Computed values

| formula | case | method | remark | result |
|---|---|---|---|---|
| Si(OH)$_{3}$–CH$_{3}$ + H$_{3}$PO$_{4}$ (aqueous Si–C cleavage, low-k organosilicate cluster model) | 3 further explicit waters, etchant at 1 mol/L, an alternative to the lowest path found, direct path with no adduct | PBE0-D3(BJ)/SMD//B3LYP-D4 | this method missed its lab check | Gibbs energy of activation at 25 °C taken as the largest increase from the reactants or any preceding minimum 176.8 kJ/mol |
| amorphous InGaZnO4 (cooled at 3 K/ps) | In atom (bonded to 6 O; to 5 O without the defect; 2.69 Å from the defect) at interstitial H (charge +1; as a hydroxyl; nearest metals Zn at 2.4 Å, In at 2.7 Å, Zn at 2.9 Å, Ga at 3.0 Å and Zn at 3.0 Å) | r2SCAN | not checked against measurements; a learned potential made the glass; includes a lasting rearrangement of the glass; without the cell's charged background, about 0.2 eV higher per unit of positive charge; with the core hole its sign may differ | initial-state In 1s core-level binding energy shift relative to the In average in the defect-free film 0.34 eV; initial-state ΔBE(In 1s) vs. the same atom without the defect 0.15 eV |
| non-crystalline In–Ga–Zn oxide with [In]:[Ga]:[Zn] = 3:1:2 | Zn atom (bonded to 4 O at 1.93 to 2.15 Å), defect-free, quenched sample 3 | HSE06 on r2SCAN geometries | such values missed their lab check; a learned potential made the glass | C_Q(⁶⁷Zn) -29.0 MHz |
| In-on-B substitutional defect paired with a neighbouring H adatom in unsupported monolayer h-BN | - | rev-vdW-DF2 | such values missed their lab check | (0/1-) defect level above the top of the valence band 2.00 eV; absolute (0/-1) transition level (vacuum level = 0) -3.97 eV |